Simulation summary

Compound	Space group	Theory	Remark	Result
tetragonal V3B2(100) on top of rhombohedral InF3(01-12)	-	r²SCAN+rVV10	this method failed a lab check: work of separation	work of separation (WoS) 2.24 J m⁻²
monoclinic InTaO4(11-1) covered by monoclinic ScNbO4(11-1), coincidence cell 3	-	r²SCAN+rVV10 with HSE06 band edges	-	valence band step from InTaO4 to ScNbO4 0.0154 eV; conduction band step from InTaO4 to ScNbO4 -0.207 eV
rhombohedral Al2O3(0001) on top of monoclinic Te2O5(10-1)	-	r²SCAN+rVV10	-	work of separation (WoS) 1.36 J m⁻²; shortest film–substrate distance 1.80 Å; dipole potential step across the interface -0.678 eV
SiGe(100) contacted by W	-	r²SCAN with HSE06 band edges	this method failed a lab check: a barrier's change between two contacts on one III–V crystal; this method failed a lab check: a barrier's change between two nitrides or other such compounds on Si or Ge	n-type SBH 0.692 eV; p-type SBH 0.342 eV
ferroelectric orthorhombic HfO2(110) on top of cubic AlAs(110)	-	r²SCAN+rVV10	-	work of separation (WoS) 1.33 J m⁻²; shortest film–substrate distance 1.79 Å; dipole potential step across the interface -2.47 eV
C-type Gd2O3(110) on top of cubic Mg2Ge(110)	-	r²SCAN+rVV10	-	work of separation (WoS) 1.19 J m⁻²; shortest film–substrate distance 1.97 Å; dipole potential step across the interface -2.21 eV
antiperovskite Ti3InN(111) on hexagonal AlN(10-10)	-	r²SCAN+rVV10 with HSE06 band edges	this method failed a lab check: a barrier's change between two metals on one substrate	n-type SBH 2.33 eV; p-type SBH 3.31 eV
4H-SiC channel with an a-Zr0.6Ca0.4O1.6 dielectric	-	r²SCAN with hybrid band edges	a learned potential made the glass	valence-edge offset (barrier for holes from 4H-SiC into Zr0.6Ca0.4O1.6) 2.33 eV
tetragonal TiAl(110) on top of cubic Li3Sb(100), coincidence cell 2	-	r²SCAN+rVV10	-	shortest film–substrate distance 2.65 Å; dipole potential step across the interface 1.92 eV
BNiTa	P-3m1, no. 164	r2SCAN	-	total magnetic moment per atom 0.00 μB/atom
L12 In3Th	-	r2SCAN	-	modulus of rigidity (G) 36 GPa; tensile modulus 92 GPa
4H-SiC channel with an a-Al0.9Y0.1O1.5 dielectric	-	r²SCAN with hybrid band edges	a learned potential made the glass; this method failed a lab check: barrier for electrons	conduction-edge offset (Al0.9Y0.1O1.5 minus 4H-SiC) 0.929 eV
hexagonal WSe2(0001) covered by hexagonal PbI2(0001) [4H polytype]	-	r²SCAN+rVV10 with HSE06 band edges	-	valence band step from WSe2 to PbI2 -1.35 eV; conduction band step from WSe2 to PbI2 -0.563 eV
La2O7Y2	P-3m1, no. 164	r2SCAN	-	atomic volume 15.0 Å3/atom
cubic YP(100) on top of cubic CaS(100), coincidence cell 2	-	r²SCAN+rVV10	this method failed a lab check: work of separation	work of separation (WoS) 0.447 J m⁻²
rhombohedral RbNdS2(0001) on top of rhombohedral RbHoSe2(0001), coincidence cell 2	-	r²SCAN+rVV10	-	work of separation (WoS) 1.20 J m⁻²; shortest film–substrate distance 3.34 Å; dipole potential step across the interface -0.117 eV